| crystal | symmetry | case | functional | density of states within about 0.2 eV of the Fermi energy [states/eV per atom] | E(ε) − E(0) [meV/atom] | average in-plane stress (tensile positive) [GPa] |
|---|---|---|---|---|---|---|
| Ru1 Sn2 | I4/mcm, #140 | +1.6% biaxial strain in the (100) plane | r2SCAN meta-GGA | 0.581 | 7.218 | 3.557 |